Simulation summary

When Mg4S2SeTe (P-4m2) is calculated with HSE06 (remark: doubtful: it includes the strain energy of another functional's geometry), the ΔHf is -1.35 eV atom⁻¹.
We ran SCAN+rVV10 on GaInNi6N (P42/mmc) (remark: doubtful: it includes the strain energy of another functional's geometry) and found that its ΔHf is -0.17 eV atom⁻¹.
When Al4CuPt3 (Pmmm) is calculated with r²SCAN, the mass density is 11.18 g/cm^3, the mean nearest-neighbour (NN) spacing is 2.619 Å, the unit-cell parameter a is 3.282 Å, the b is 4.137 Å, the c-axis length is 8.280 Å and the ⟨d⟩ from the Pt site to its 8 NNs is 2.645 Å.
When PtZrHfS6 (Cm) (lattice parameters set to HfZrPtSe6 values) is calculated with rVV10, the bulk elastic modulus is 14 GPa.
When ZrSnO3 (Amm2) (-0.5% biaxial strain parallel to (010)) is calculated with HSE06, the average volume per atom is 14.4 Å^3/atom.
When MgLaGeI (R-3m) is calculated with r²SCAN+D3(BJ), the average volume per atom is 31.3 Å^3/atom.
We ran PET-OMat-S (machine-learned potential) on Cd2Hg5Te7 (R-3m) (remark: without LO-TO splitting) and found that its ω_max(Γ) is 103 cm^-1.
When CsIF6 (cesium hexafluoroiodate(V)) (R-3m) is calculated with AM05, the ΔHf is -1.97 eV atom⁻¹.
When ZnPt4Hf2Mg (R-3m) is calculated with HSE06, the average volume per atom is 16.7 Å^3/atom.
We ran r²SCAN on LaMn7O12 (Im-3) and found that its unit-cell parameter a is 7.462 Å, its mass density is 5.720 g/cm^3, its mean nearest-neighbour (NN) spacing is 1.986 Å, its shortest La–neighbor distance in the first coordination shell is 2.654 Å and its largest La–ligand distance in the first coordination shell is 2.654 Å.
When Sn3Cl8 (P21/c) is calculated with rVV10, the bulk elastic modulus is 20 GPa.
When ZrAg2MgSe4 (I-4) is calculated with HSE06, the CBM effective mass is 0.78 m0.